formula & symmetry & system & theory & result \\
\hline
Co4Sb2O7 & P3m1 & double counting: following, kelvin: 1200 & PBEsol+DMFT at 1200 K & magnetic-ion contribution to the states at the poorer edge of the DMFT gap (0 if there is no gap or a wide band sets it) 24 % \\
Fe3Co4Ga & Im-3m & double counting: fixed, kelvin: 1200 & PBEsol+DMFT at 1200 K with a fixed double counting & magnetic-ion contribution to the states at the poorer edge of the DMFT gap (0 if there is no gap or a wide band sets it) 0.0 % \\
LiCoBO3 & Cc & double counting: following, kelvin: 600 & PBEsol+DMFT at 600 K & magnetic-ion contribution to the states at the poorer edge of the DMFT gap (0 if there is no gap or a wide band sets it) 87 %; mean long-time local moment on cobalt in dynamical mean-field theory 2.9 Bohr magnetons \\
Fe3Co4Si & Im-3m & double counting: fixed, kelvin: 1200 & PBEsol+DMFT at 1200 K with a fixed double counting & magnetic-ion contribution to the states at the poorer edge of the DMFT gap (0 if there is no gap or a wide band sets it) 0.0 % \\
NaNi2O4 & C2/m & double counting: following, kelvin: 600 & PBEsol+DMFT at 600 K with no U on the anions & magnetic-ion contribution to the states at the poorer edge of the DMFT gap (0 if there is no gap or a wide band sets it) 0.0 % \\
Sr2CoMoO6 & R-3 & double counting: following, kelvin: 600 & PBEsol+DMFT at 600 K & magnetic-ion contribution to the states at the poorer edge of the DMFT gap (0 if there is no gap or a wide band sets it) 7 % \\
V3Mn6AlSi2 & Immm & double counting: fixed, kelvin: 600 & PBEsol+DMFT at 600 K with a fixed double counting & magnetic-ion contribution to the states at the poorer edge of the DMFT gap (0 if there is no gap or a wide band sets it) 0.0 % \\
Mg2CoO3 & Immm & double counting: following, kelvin: 600 & PBEsol+DMFT at 600 K & magnetic-ion contribution to the states at the poorer edge of the DMFT gap (0 if there is no gap or a wide band sets it) 81 %; mean long-time local moment on cobalt in dynamical mean-field theory 2.9 Bohr magnetons \\